Simulation summary

Q: What does AFQMC on the volume (with the RPA's size correction) give for Mg3ZnO4 (P-6m2)?
A: The AFQMC bulk modulus is 131 GPa, the AFQMC equilibrium volume is 11.18 Å³ per atom and the volume correction ΔV/V from AFQMC is 1.0 %.

Q: What does AFQMC on the volume (with the RPA's size correction) give for orthorhombic Ca2PN3 (Cmce, orthorhombic)?
A: The AFQMC bulk modulus is 129 GPa, the AFQMC equilibrium volume is 12.54 Å³ per atom and the volume correction ΔV/V from AFQMC is 0.1 %.